Computed values

compound & space group & system & method & remark & result \\
\hline
Ni$_2$CoFeMn & Pc & superlattice with a 2 + 2 repeat & LDA & - & density of states within about 0.4 eV of the Fermi level 1.476 states/eV per atom; spin polarisation near the Fermi level -14.26 %; largest spin moment on one atom 2.720 μB \\
PtTiSi$_2$ & Pmn2$_1$ & - & WC & - & density of states within about 0.4 eV of the Fermi level 0.404 states/eV per atom \\
ReWP$_2$ & Pmm2 & - & revPBE & - & density of states within about 0.4 eV of the Fermi level 0.459 states/eV per atom \\
Ni$_2$PtFe & Pmm2 & - & AM05 & - & density of states within about 0.4 eV of the Fermi level 0.958 states/eV per atom; spin polarisation near the Fermi level -52.99 %; largest spin moment on one atom 2.947 μB \\
MoVSSeTe$_2$ & P3m1 & superlattice with a 1 + 1 repeat & RPBE & - & density of states within about 0.4 eV of the Fermi level 0.321 states/eV per atom; spin polarisation near the Fermi level -25.99 %; largest spin moment on one atom 0.763 μB \\
hcp Ir & P63/mmc & - & WC & - & density of states within about 0.4 eV of the Fermi level 1.171 states/eV per atom \\
PtFeB$_2$ & Pmc2$_1$ & - & PBE & doubtful & density of states within about 0.4 eV of the Fermi level 0.411 states/eV per atom \\
Hf$_2$S$_2$TeSe & P3m1 & superlattice with a 1 + 1 repeat & LDA & doubtful & density of states within about 0.4 eV of the Fermi level 0.187 states/eV per atom \\
Ga$_2$Al$_2$Ba & I4/mmm & superlattice with a 1 + 1 repeat & r2SCAN+rVV10 & - & density of states within about 0.4 eV of the Fermi level 0.270 states/eV per atom \\
β-SrSi$_2$ & I4$_1$/amd & - & r2SCAN+rVV10 & - & density of states within about 0.4 eV of the Fermi level 0.281 states/eV per atom \\
Nb$_2$Ta$_4$C$_3$N$_3$ & P$\bar{6}$2m & superlattice with a 2 + 2 repeat & r2SCAN+rVV10 & - & density of states within about 0.4 eV of the Fermi level 0.465 states/eV per atom \\
TiHfN & P$\bar{4}$2$_1$m & superlattice with a 2 + 2 repeat & PBEsol & - & density of states within about 0.4 eV of the Fermi level 0.488 states/eV per atom \\
L12 Ni3Pt & Pm-3m & - & PBE & - & density of states within about 0.4 eV of the Fermi level 1.517 states/eV per atom; spin polarisation near the Fermi level -55.53 %; largest spin moment on one atom 0.719 μB \\
VTaHf$_2$Li$_4$ & Pmm2 & superlattice with a 1 + 1 repeat & PBEsol & - & density of states within about 0.4 eV of the Fermi level 0.785 states/eV per atom \\
VTiCN & P4/mmm & - & PBEsol & - & density of states within about 0.4 eV of the Fermi level 0.523 states/eV per atom \\
PdAuCu2Sn4 & Pmm2 & 2 + 2 superlattice & PBE & - & density of states within about 0.4 eV of the Fermi level 0.379 states/eV per atom \\
PtLaSi & I4$_1$md & - & r2SCAN & - & density of states within about 0.4 eV of the Fermi level 0.610 states/eV per atom \\
Al$_2$VTaSc$_2$As$_2$ & Pm & superlattice with a 2 + 2 repeat & SCAN & - & density of states within about 0.4 eV of the Fermi level 0.405 states/eV per atom \\
TaWN & R-3m & 4 + 4 superlattice & LDA & - & density of states within about 0.4 eV of the Fermi level 0.526 states/eV per atom \\
Nb2HfCN2 & I4/mmm & - & rSCAN & - & density of states within about 0.4 eV of the Fermi level 0.417 states/eV per atom \\
Ga$_2$V$_4$PN & P$\bar{6}$m2 & superlattice with a 2 + 2 repeat & SCAN & - & density of states within about 0.4 eV of the Fermi level 0.708 states/eV per atom \\
AlGaNAs & P3m1 & - & PBEsol & - & density of states within about 0.4 eV of the Fermi level 0.147 states/eV per atom \\
WTaSiGe & Pmm2 & superlattice with a 2 + 2 repeat & PW91+SOC & - & density of states within about 0.4 eV of the Fermi level 0.443 states/eV per atom \\
CoRhMn$_2$ & Fm$\bar{3}$m & - & RPBE & - & density of states within about 0.4 eV of the Fermi level 0.710 states/eV per atom; spin polarisation near the Fermi level 74.40 %; largest spin moment on one atom 3.185 μB \\